| Formula | Symmetry | System | Functional | Remark | Result |
|---|---|---|---|---|---|
| Y₃ZrIr₈ | Cm | neutral Y vacancy (V_Y) (next to 12 Ir, 1 Y and 3 Zr), supercell of 36 atoms | MS-PBEl | doubtful: the average over energy may be far from the value at the Fermi level itself, and can even change the other way | DOS within ~0.4 eV of EF 0.791 states/eV per atom |
| Pt₂Au₃ | R3̄m | (101̄1) slab, 9.8 Å thin film | SG4 | doubtful: it includes the strain energy of another functional's geometry | specific surface energy 1.62 J/m^2 |
| Ru₂CoNi₂Al₃ | R3m | (112̄0) slab, 10.2 Å thin film | BLYP | - | DOS within ~0.2 eV of EF 0.900 states/eV per atom; spin polarisation in the vicinity of the Fermi level -37.64 %; maximum spin magnetic moment on a single atom 1.800 μ_B |
| Nb₂W₂Mo | Fmm2 | (010) slab, 6.8 Å thin film | r2SCAN+rVV10 | - | vacuum work function 4.84 eV |
| InGa₃Al₄N₂P₆ | Cm | - | r2SCAN meta-GGA | - | average volume per atom 18.8 Å3/atom |
| Zr₆CuBi₂ | P31m | Sb incorporated on the Bi sublattice (Sb_Bi), 1 of 6 replaced | PET-MAD-S 1.6 (machine-learned potential) | - | energy of substitution -0.95 eV |
| LaNi₂SbC | Cmcm | - | r2SCAN meta-GGA | - | ΘD (elastic) 326.1 K |
| PbSn₂SSe₂ | I4/mmm | neutral Se vacancy (V_Se), supercell of 30 atoms | B3LYP+SOC | doubtful: the cells may differ in a second way, such as a distortion that only some of them made, so their differences needn't come from the stated change | calculated largest eigenvalue gap in the neighborhood of the Fermi level 0.351 eV; calculated occupied-unoccupied gap 0.351 eV |